[rev-vdW-DF2] Ge2BiAlS5 (P3m1, trigonal): volume = 21 Å³ per atom
[DFT-PBEsol] tripotassium hexafluorocobaltate (Fm-3m, cubic), +3% (001) biaxial strain: density of states within about 0.2 eV of the Fermi level = 0.704 states/eV per atom, spin polarisation near the Fermi level = -99.99 %, largest spin moment on one atom = 3.102 μB, energy relative to the unstrained cell = 5.463 meV/atom, mean in-plane stress, positive in tension = 2.281 GPa
[DFT-PBE] ordered Mg0.25Zn0.75O (Amm2, orthorhombic), uniaxial strain ∥ [010]: -2%: lowest optical phonon at the zone centre (negative if imaginary) = 58.93 cm⁻¹
[DFT-PBE] PbHgSeTe (Pmm2) (remark: without LO-TO splitting): top optical phonon = 127 cm⁻¹
[DFT-PBEsol] Mn3Ni6InGa2 (P-3m1, trigonal), under biaxial strain of +2.4% in the (0001) plane, other dimensions fixed: density of states within about 0.4 eV of the Fermi level = 0.701 states/eV per atom, spin polarisation near the Fermi level = -28.04 %, largest spin moment on one atom = 3.525 μB
[DFT-PBEsol] Mg2SnSiN4 (Ama2): mean electron mass = 0.20 electron masses
[LDA (VWN)] ordered In0.5Al0.5Sb (R3m, rhombohedral): theoretical band gap = 0.0 eV
[AM05] In3ScN4 (P-43m): energy of formation = -0.3 eV per atom